Computed values

VRh2Sn (space group I4/mmm), (100) surface, thickness t = 8.0 Å by PBEsol → mean distance to the nearest neighbour 2.618 Å, distance between the film's outermost nuclei 6.583 Å, shortest distance between two atoms 2.508 Å
Al3In3WO12 (space group R3) by r2SCAN → mean electron mass 0.39 electron masses
ThSiO4 (space group I41/amd), neutral O interstitial, 36-atom cell, from the pure elements by rev-vdW-DF2 (remark: doubtful: it includes the strain energy of another functional's geometry) → defect formation energy 1.37 eV
TaSi3C2Ge2 (space group Cm), substitutional Sb on the Si site (site 1 of 3), substituted fraction x = 1/9 by PBE → density of states within about 0.4 eV of the Fermi level 0.204 states/eV per atom
ordered In0.4Al0.4Ga0.2As0.8Sb0.2 (space group Cm) by PET-OMAD-S (machine-learned potential) → shear modulus (Hill average) 28.66 GPa, Young's modulus (Hill average) 73.59 GPa, highest zone-centre vibration of the computed cell 341.1 cm⁻¹, energy of mixing from In2Ga3As4Sb and In2Al3As4Sb in the Cm structure 7.198 meV/atom, Poisson's ratio (Hill average) 0.284, Vickers hardness (empirical estimate) 4.328 GPa
Nb2MoWSe8, sheet by rev-vdW-DF2 → work function 5.58 eV
ordered CdZnSi0.5Ge0.5S4 (space group C2/m), substitutional Al on the Ge site, substituted fraction x = 1/4 by PBEsol (remark: doubtful: it includes the strain energy of another functional's geometry) → substitution energy -1.77 eV
silicon-II, neutral N interstitial defect, 32-atom host supercell by PBE → density of states within about 0.4 eV of the Fermi level 0.370 states/eV per atom
CdZn2Te3 (space group P3m1), neutral vacant Zn site (site 2 of 2), 24-atom host supercell by PBEsol+D3(BJ) → net spin moment of the cell 0.001 μB, largest spin moment on one atom 0.000 μB
ordered W0.5Mo0.5C (space group Pmm2), substitutional N on the C site (next to 2 Mo and 4 W), substituted fraction x = 1/16 by PBEsol → density of states within about 0.4 eV of the Fermi level 0.154 states/eV per atom
K4ZnAs2 (space group R-3m) by PBEsol → calculated band gap 0.78 eV
ordered Mg0.5Zn0.5Se (space group R3m) by PBE+D3 (remark: doubtful: it includes the strain energy of another functional's geometry) → energy of formation -0.97 eV per atom
Ni4AuCuSn2 (space group R-3m), substitutional Cd on the Sn site, substituted fraction x = 1/8 by LDA (remark: doubtful: it includes the strain energy of another functional's geometry) → substitution energy 0.64 eV
HfTaAlC (space group P-3m1), substitutional Zn on the Al site, substituted fraction x = 1/8 by PBE → lattice constant a 3.188 Å, lattice constant c 14.14 Å, mean distance from the doped site to its 12 nearest neighbours 3.063 Å, change in volume per atom 0.141 %
Ba3P4 (space group Fdd2) by HSE06@PBE → calculated band gap 1.08 eV
ordered GaP0.5As0.5 (space group P3m1), (11-20) surface, thickness t = 7.9 Å by r2SCAN → electron affinity 3.78 eV